Computed values

Q: What does RPBE give for Rh (fcc) sigma-9 (114)[11̄0] symmetric tilt boundary containing Mn (area per solute atom of 1.23 nm²) (remark: the same calculation in r2SCAN missed its lab check)?
A: The segregation energy at the most stable site, relative to a substitutional site in bulk Rh (negative = favorable segregation) is -0.20 eV.